1. (101)-oriented α-cristobalite SiO2 with a single-silanol surface concentration of 4.9 × 10¹⁴ cm⁻², O atom (in C3H9O5Si; bonded to O and Si) of the adsorbed product of the step O-SiMe(OMe)2* + O3 → O-Si(OMe)2(OOOMe)* (earlier: SiMe(OMe)3 binds at O-H and loses OMe as MeOH), coverage 0.61 per nm²: HSE06 ΔSCF on r²SCAN+rVV10 geometries (remark: its lab check passed, but had no case like this; the product may have lower forms; less sure, as electrons probably drifted into a level that the hole pulls down) binding energy Eb of the oxygen 1s level with respect to the vacuum level of the surface without adsorbates (calibrated to one measured line) 538.56 eV, ΔBE(O 1s) vs. the substrate peak 0.61 eV
2. hydroxylated m-HfO2(-111) surface with terminal OH, bridging OH and H2O coverages of 2.3, 2.3 and 2.3 nm⁻², surface O atom (bonded to Hf, and to Si of the adsorbate; accepting an H bond from O; 0.3 Å below the adsorbate-free surface's top heavy atom) beside the adsorbed product of the step O-H* + SiH3(NiPr2) → O-SiH3* + HNiPr2, coverage 0.76 per nm²: PBEsol ΔSCF on r²SCAN+rVV10 geometries (remark: its lab check passed, but had no case like this; the product may have lower forms) binding energy Eb of the oxygen 1s level with respect to the vacuum level of the surface without adsorbates (calibrated to one measured line) 535.72 eV, ΔBE(O 1s) vs. the substrate peak 0.83 eV
3. hydroxylated wurtzite ZnO(0001) (5.6 bridging OH/nm²), surface O atom (bonded to 2 H and Zn; donating 2 H bonds to O; 0.7 Å above the adsorbate-free surface's top heavy atom) beside intact adsorbed Mo(CO)6, coverage 0.92 per nm²: r²SCAN ΔSCF on r²SCAN+rVV10 geometries (remark: its lab check passed, but had no case like this; the slab has an unscreened polarization field; the slab's own field lowers the top's lines by roughly 0.2 eV against the substrate's; a bond of the surface opens) binding energy Eb of the oxygen 1s level with respect to the vacuum level of the surface without adsorbates (calibrated to one measured line) 536.06 eV, ΔBE(O 1s) vs. the substrate peak 2.78 eV, initial-state contribution to the substrate-referenced oxygen 1s binding-energy shift 0.94 eV
4. anatase TiO2(101) fluorinated to 5.2 terminal and 5.2 bridging F per nm², O atom (bonded to C, and to Ti of the surface) of intact adsorbed HCOOH, coverage 0.86 per nm²: r²SCAN ΔSCF on r²SCAN+rVV10 geometries (remark: its lab check passed, but had no case like this) binding energy Eb of the oxygen 1s level with respect to the vacuum level of the surface without adsorbates (calibrated to one measured line) 539.41 eV, ΔBE(O 1s) vs. the substrate peak 2.07 eV, initial-state contribution to the substrate-referenced oxygen 1s binding-energy shift 0.27 eV, final-state term of ΔEB(O 1s) relative to the substrate peak 1.80 eV